In₅Ti₂(310) surface in No. 127 (outermost layer In, subsurface Ti) was studied in r2SCAN, where its E_surf equals 1.05 J/m². Within r2SCAN, the (10-10) surface of MnPdGe in P-62m (ending in Mn over Ge) is found to have an E_surf of 1.38 J/m². Within r2SCAN, Mn₂BaGe₂(101) surface in No. 139 (outermost layer Ge, subsurface Mn) is found to have an E_surf of 1.13 J/m². IrAl₂In₂Ba₅O₁₃Cl(112̄0) surface in No. 194 (outermost layer 4 O, subsurface Ba₅In₂Al₂IrO₅Cl) was studied in r2SCAN, where its E_surf equals 0.92 J/m². VTaO₄(010) surface in No. 13 (outermost layer 2 O, subsurface V) was studied in r²SCAN+U, where its E_surf equals 1.32 J/m². The (110) surface of Ca5Pd2 in C2/c (ending in Ca over Pd) was studied in r2SCAN, where its E_surf equals 0.71 J/m². V₅Sb₄(100) surface in No. 87 (outermost layer Sb, subsurface V) was studied in r2SCAN, where its E_surf equals 0.77 J/m². MoTi₂C₃(001) surface in No. 62 (outermost layer half a layer of Ti₂C₂, subsurface Mo) was studied in r2SCAN, where its E_surf equals 2.45 J/m².